- Rh2RuTe6 (P-31m): r2SCAN+rVV10 enthalpy of formation -0.35 eV per atom
- CmCoGa (P-62m): r²SCAN enthalpy of formation -0.30 eV per atom
- BaHfB₂O₆ (R-3c): PBE0 enthalpy of formation -3.10 eV per atom
- TiCu₂S₃ (Pmmn), no spin: r2SCAN+rVV10 enthalpy of formation -0.87 eV per atom